First-principles data

formula, space group, case, theory, electric quadrupole splitting at the iridium nucleus [mm/s], zz component of the Ir electric-field-gradient tensor in its principal axis system [×10²¹ V/m²], EFG asymmetry parameter η at the Ir site
La2Ir3Si, R-3m, 193Ir Mössbauer spectrum, r²SCAN, 3.49, 21.0, 0.69
FeNiIr4Ga2, P4/mmm, 193Ir Mössbauer spectrum, r²SCAN, 0.07, 0.40, 0.98